First-principles data

| compound | system | functional | remark | log Keq at 25 °C |
|---|---|---|---|---|
| formation of [B(C₂H₃O₂)(OH)₂] and H₂O from [B(OH)₃] and C₂H₄O₂ in aqueous solution | ligand, in any protonation state: acetate | r2SCAN-D4/SMD//B3LYP-D4 with 12 explicit outer waters | not checked against measurements, and ωB97M-V/SMD's mean absolute error on binding constants is 1.8 log units | -6.2 |